Simulation summary

LiGeBO4 in I-4, #82, Va_Ge
functional: r²SCAN with HSE06 band edges
(4+/3+) thermodynamic transition level above the valence band edge: 0.20 eV
(4+/3+) thermodynamic transition level below the conduction band edge: 6.58 eV
(3+/2+) thermodynamic transition level above the valence band edge: 0.94 eV
(3+/2+) thermodynamic transition level below the conduction band edge: 5.84 eV
(2+/1+) thermodynamic transition level above the valence band edge: 1.79 eV
(2+/1+) thermodynamic transition level below the conduction band edge: 5.00 eV

Se2S in C2, #5, F_S
functional: r²SCAN+rVV10 with HSE06 band edges
(1+/0) thermodynamic transition level above the valence band edge: 0.39 eV
(1+/0) thermodynamic transition level below the conduction band edge: 1.66 eV
(0/1-) thermodynamic transition level above the valence band edge: 1.08 eV
(0/1-) thermodynamic transition level below the conduction band edge: 0.97 eV

HfO2 in Pca21, Si on Hf's site next to a vacancy of O
functional: HSE
(1-/2-) thermodynamic transition level above the valence band edge: 5.00 eV
(1-/2-) thermodynamic transition level below the conduction band edge: 1.08 eV
(2-/3-) thermodynamic transition level above the valence band edge: 5.21 eV
(2-/3-) thermodynamic transition level below the conduction band edge: 0.87 eV
(3-/4-) thermodynamic transition level above the valence band edge: 5.25 eV
(3-/4-) thermodynamic transition level below the conduction band edge: 0.84 eV

Ag2CdSiTe4 in I-42m, Al on Si's site
functional: r²SCAN+rVV10 with HSE06 band edges
(0/1-) thermodynamic transition level above the valence band edge: 0.04 eV
(0/1-) thermodynamic transition level below the conduction band edge: 1.07 eV

Bi2S6O21 in P-1, N on O's site, site 2i at 0.27 0.72 0.44
functional: HSE
(1+/0) thermodynamic transition level above the valence band edge: 0.85 eV
(1+/0) thermodynamic transition level below the conduction band edge: 5.17 eV
(0/1-) thermodynamic transition level above the valence band edge: 1.90 eV
(0/1-) thermodynamic transition level below the conduction band edge: 4.12 eV

Ba4B2ON4 in Cmce, #64, Be_B
functional: HSE
remark: further charges may be stable
(0/1-) thermodynamic transition level above the valence band edge: 0.91 eV
(0/1-) thermodynamic transition level below the conduction band edge: 3.09 eV

alpha-hafnium molybdate, H_i
functional: DD-RSH-CAM
remark: further charges may be stable
(1+/0) thermodynamic transition level above the valence band edge: 4.54 eV
(1+/0) thermodynamic transition level below the conduction band edge: 1.70 eV

Cd4TeSe3 in R3m, #160, Va_Se, at (0, 0, 0.56), Wyckoff 3a
functional: HSE
remark: further charges may be stable
(2+/0) thermodynamic transition level above the valence band edge: 0.72 eV
(2+/0) thermodynamic transition level below the conduction band edge: 0.20 eV

Ca2CuZn2P3 in P6_3/mmc, #194, Zn_Cu
functional: r²SCAN with HSE06 band edges
(1+/0) thermodynamic transition level above the valence band edge: 0.76 eV
(1+/0) thermodynamic transition level below the conduction band edge: 0.12 eV

SrCuSF in P4/nmm, #129, Cl_S
functional: r²SCAN with HSE06 band edges
(1+/1-) thermodynamic transition level above the valence band edge: 2.23 eV
(1+/1-) thermodynamic transition level below the conduction band edge: 0.64 eV

gallium monoarsenide, Cu_Ga-Se_As complex
functional: HSE
(0/1-) thermodynamic transition level above the valence band edge: 0.23 eV
(0/1-) thermodynamic transition level below the conduction band edge: 1.12 eV

Zn3BeTe4 in I-42m, N on Te's site
functional: r²SCAN+rVV10 with HSE06 band edges
(0/1-) thermodynamic transition level above the valence band edge: 0.07 eV
(0/1-) thermodynamic transition level below the conduction band edge: 2.71 eV